DFT results

SrHgTi2O6 (C2/c) by r2SCAN -> quadrupole coupling size (Ti) 13.4 MHz, highest NQR line (Ti) 2.74 MHz
LiBa3NbO6 (R-3c, No. 167) by r2SCAN -> quadrupole coupling size (Ba) 62.6 MHz, highest NQR line (Ba) 35.2 MHz, field gradient Vzz (Nb) -1.66 ×10²¹ V/m², field gradient's asymmetry (Nb) 0.00, quadrupole coupling size (Nb) 12.8 MHz, highest NQR line (Nb) 2.14 MHz
TiTaGaN (P-6m2, No. 187) by r2SCAN -> quadrupole coupling size (Ta) 749 MHz, highest NQR line (Ta) 160 MHz, field gradient Vzz (N) 0.16 ×10²¹ V/m², field gradient's asymmetry (N) 0.00, quadrupole coupling size (N) 0.078 MHz, highest NQR line (N) 0.058 MHz
CaY3Zn4 (P4/mmm, No. 123) by r2SCAN -> quadrupole coupling size (Zn) 2.41 MHz, highest NQR line (Zn) 0.639 MHz
Ca2MnWN4 (Pmn21, No. 31) by r2SCAN -> quadrupole coupling size (Mn) 13.3 MHz, highest NQR line (Mn) 3.99 MHz, field gradient Vzz (W) 17.2 ×10²¹ V/m², field gradient's asymmetry (W) 0.54
La2MgPd3Sn4 (P-4m2, No. 115) by r2SCAN -> quadrupole coupling size (Mg) 2.64 MHz, highest NQR line (Mg) 0.792 MHz
Sr2Mg2Pt (C2/c, No. 15) by r2SCAN -> quadrupole coupling size (Mg) 8.04 MHz, highest NQR line (Mg) 2.30 MHz
NH3 (P213) by r2SCAN+rVV10 -> quadrupole coupling size (H) 0.239 MHz, highest NQR line (H) 0.187 MHz